Simulation summary

Crystal	Space group	Case	Method	Result
Ti3GaC	Pm-3m	-	DFT (LDA)	average DOS within approximately ±0.2 eV of the Fermi level 0.633 states/eV per atom
monoclinic GaSb	P2/m, #10	-	LDA (VWN)	average DOS within approximately ±0.2 eV of the Fermi level 0.458 states/eV per atom; mean carrier speed at the Fermi energy 10.34 10⁵ m/s
Li7Cu	Cmmm	on the lattice of Ag7Cu	DFT-PBEsol	average DOS within approximately ±0.2 eV of the Fermi level 0.417 states/eV per atom; VRH shear modulus G 7.05 GPa; aggregate Young's modulus Y (VRH) 19.19 GPa; Voigt-Reuss-Hill Poisson ratio ν_VRH 0.361; longitudinal acoustic velocity (polycrystalline average) 4.730 km s⁻¹; transverse wave speed c_T in a polycrystalline solid 2.204 km s⁻¹
tetragonal MgPt₄PdSb	P4/mmm, #123	(001) biaxial strain, ε = -0.75%	SCAN	average DOS within approximately ±0.2 eV of the Fermi level 0.364 states/eV per atom
tetragonal CaNiN	P4₂/mmc, #131	-	DFT-r2SCAN	average DOS within approximately ±0.2 eV of the Fermi level 0.448 states/eV per atom; VRH shear modulus G 58.96 GPa; aggregate Young's modulus Y (VRH) 151.4 GPa; C11 313.1 GPa; C12 55.64 GPa; C13 56.79 GPa
MnPt4CoNi3	Imm2	+2% biaxial strain in the (001) plane	DFT-r2SCAN	average DOS within approximately ±0.2 eV of the Fermi level 0.786 states/eV per atom; spin polarization near E_F -35.50 %; largest local magnetic moment (spin contribution) 3.905 μ_B; E(ε) − E(0) 11.57 meV atom⁻¹; direction-averaged in-plane stress σ_ip (positive for tension) 6.712 GPa
monoclinic TiMo	C2/m, #12	-	DFT-r2SCAN	average DOS within approximately ±0.2 eV of the Fermi level 1.210 states/eV per atom; VRH shear modulus G 43.15 GPa; aggregate Young's modulus Y (VRH) 119.6 GPa; Voigt-Reuss-Hill Poisson ratio ν_VRH 0.386; longitudinal acoustic velocity (polycrystalline average) 5.574 km s⁻¹; transverse wave speed c_T in a polycrystalline solid 2.400 km s⁻¹
hexagonal RbKHgSb	P6̄m2, #187	-	DFT (LDA)	average DOS within approximately ±0.2 eV of the Fermi level 0.534 states/eV per atom
monoclinic Y₃Hg₄Al₂	C2/m, #12	-	DFT (LDA)	average DOS within approximately ±0.2 eV of the Fermi level 0.579 states/eV per atom
1T-NbS2	P-3m1	-	DFT (LDA)	average DOS within approximately ±0.2 eV of the Fermi level 0.614 states/eV per atom; mean carrier speed at the Fermi energy 4.404 10⁵ m/s
orthorhombic Ca₂MgCo₂	Immm, #71	-	BEEF-vdW	average DOS within approximately ±0.2 eV of the Fermi level 0.879 states/eV per atom; spin polarization near E_F -45.69 %; largest local magnetic moment (spin contribution) 1.090 μ_B
trigonal Ga₂B₂N₃Sb	P3m1, #156	lattice parameters set to Ga₂B₂N₃As values	DFT-r2SCAN	average DOS within approximately ±0.2 eV of the Fermi level 0.162 states/eV per atom
monoclinic InSbSe₂	C2/c, #15	-	WC	average DOS within approximately ±0.2 eV of the Fermi level 0.219 states/eV per atom
NbRuCoGa	F-43m	-	DFT (LDA)	average DOS within approximately ±0.2 eV of the Fermi level 0.836 states/eV per atom; mean carrier speed at the Fermi energy 2.255 10⁵ m/s; spin polarization near E_F 28.48 %; largest local magnetic moment (spin contribution) 0.563 μ_B
MnP-type NiSi	-	-	DFT-HSE06	average DOS within approximately ±0.2 eV of the Fermi level 0.183 states/eV per atom
monoclinic Cu₂CdSnSeTe₃	Cm, #8	ε_[100] = -1%, uniaxial	DFT (LDA)	average DOS within approximately ±0.2 eV of the Fermi level 0.074 states/eV per atom
tetragonal HfIr₅Al₄	P4/mmm, #123	ε_[001] = +0.75%, uniaxial	DFT (LDA)	average DOS within approximately ±0.2 eV of the Fermi level 0.229 states/eV per atom
bcc Mo	-	ε_[001] = -1.2%, uniaxial	SG4	average DOS within approximately ±0.2 eV of the Fermi level 0.609 states/eV per atom; mean carrier speed at the Fermi energy 8.055 10⁵ m/s; E(ε) − E(0) 3.382 meV atom⁻¹; uniaxial stress (+ tensile, − compressive) -5.378 GPa
Y4TiP5	I4/m	-	rSCAN	average DOS within approximately ±0.2 eV of the Fermi level 0.274 states/eV per atom
monoclinic Nb₂S₂SeTe	Pm, #6	lattice parameters set to Ti₂S₂SeTe values	DFT-HSE06	average DOS within approximately ±0.2 eV of the Fermi level 0.512 states/eV per atom
orthorhombic UPb₂	Cmmm, #65	-	DFT (LDA)	average DOS within approximately ±0.2 eV of the Fermi level 2.390 states/eV per atom; spin polarization near E_F 69.36 %; largest local magnetic moment (spin contribution) 2.317 μ_B
rhombohedral MgTi₃Co₄	R3̄m, #166	-	DFT (LDA)	average DOS within approximately ±0.2 eV of the Fermi level 0.974 states/eV per atom; spin polarization near E_F 10.61 %; largest local magnetic moment (spin contribution) 0.373 μ_B
MgAg2Cd	P4/mmm	-	HISS	average DOS within approximately ±0.2 eV of the Fermi level 0.254 states/eV per atom
tetragonal Sr₄Al₅La	P4/mmm, #123	-	SOGGA	average DOS within approximately ±0.2 eV of the Fermi level 0.606 states/eV per atom
hexagonal VNi₃	P6₃/mmc, #194	lattice parameters set to NbNi₃ values	MGGAC	average DOS within approximately ±0.2 eV of the Fermi level 0.845 states/eV per atom
monoclinic Y₃In₄Al₂	C2/m, #12	-	optPBE-vdW	average DOS within approximately ±0.2 eV of the Fermi level 0.419 states/eV per atom
hexagonal Fe₂Si	P6̄2m, #189	-	TM	average DOS within approximately ±0.2 eV of the Fermi level 0.514 states/eV per atom; spin polarization near E_F -48.54 %; largest local magnetic moment (spin contribution) 2.249 μ_B
RhSn	Pnma	-2.4% biaxial strain in the (100) plane	DFT-r2SCAN	average DOS within approximately ±0.2 eV of the Fermi level 0.428 states/eV per atom; E(ε) − E(0) 10.21 meV atom⁻¹; direction-averaged in-plane stress σ_ip (positive for tension) -3.468 GPa
TiW2Al2	P4/mbm	-	optB88-vdW	average DOS within approximately ±0.2 eV of the Fermi level 0.378 states/eV per atom
tetragonal Mg₃AuIn₂	P4/mmm, #123	-	DFT (LDA)	average DOS within approximately ±0.2 eV of the Fermi level 0.358 states/eV per atom
orthorhombic Y₄PtAl₃	Pmm2, #25	(010) biaxial strain, ε = -4.5%	TPSS	average DOS within approximately ±0.2 eV of the Fermi level 0.843 states/eV per atom
rhombohedral IrPtGe₂Si₂	R3̄m, #166	(0001) biaxial strain, ε = +1.2%	DFT-r2SCAN	average DOS within approximately ±0.2 eV of the Fermi level 0.206 states/eV per atom; direction-averaged in-plane stress σ_ip (positive for tension) 1.970 GPa